First-principles data

WMoS4, two-dimensional (2D) nanosheet, both in-plane lattice constants changed by +4%; LDA; strain energy per atom: 47.76 meV/atom; avg. in-plane σ_2D (tension > 0): 6.370 N/m
ZnHgSeTe (No. 25), ε_biax = -1% in the (100) plane; PBE; strain energy per atom: 1.558 meV/atom; average in-plane stress (tensile positive): -0.781 GPa